Crystal & System & Theory & Remark & Interfacial expansion normal to the DW [pm] \\
\hline
180° domain wall on the (21-30) plane in wurtzite CdS & IDB*, kink density 1 per 2.5 cells, wall displacement via kink migration, ε$_{xx}$ = ε$_{yy}$ = +3% with z along the polar axis & r2SCAN+rVV10 & this method missed its lab check & 10 \\
the 180° domain wall on (10-10) in wurtzite BN & the zigzag inversion boundary IDB*, at +4% biaxial strain across the polar axis & r2SCAN+rVV10 & this method missed its lab check & 5 \\
180° domain wall on the (10-10) plane in wurtzite ZnO & zigzag polarity-inversion boundary (IDB*), +5% strain along both axes perpendicular to the polar axis & r2SCAN+rVV10 & this method missed its lab check & 4 \\
180° domain wall on the (11-20) plane in wurtzite AlP & armchair 180° wall, a-lattice strained biaxially by -3%, ⊥ P$_{s}$ & r2SCAN+rVV10 & this method missed its lab check & 7 \\
180° domain wall on the (21-30) plane in wurtzite ZnS & IDB*, kink density 1 per 2.5 cells, wall displacement via kink migration, ε$_{xx}$ = ε$_{yy}$ = -2% with z along the polar axis & r2SCAN+rVV10 & this method missed its lab check & 9 \\
180° domain wall on the (10-10) plane in wurtzite MgTe & zigzag polarity-inversion boundary (IDB*), -3% strain along both axes perpendicular to the polar axis & r2SCAN+rVV10 & this method missed its lab check & 7 \\
180° domain wall on the (21-30) plane in wurtzite CuI & IDB*, kink density 1 per 2.5 cells, wall displacement via kink migration, ε$_{xx}$ = ε$_{yy}$ = +3% with z along the polar axis & r2SCAN+rVV10 & this method missed its lab check & -6 \\
the 180° domain wall on (21-30) in wurtzite CdSe & an IDB* with a kink every 2½ cells, whose step moves those kinks, at +3% biaxial strain across the polar axis & r2SCAN+rVV10 & this method missed its lab check & 11 \\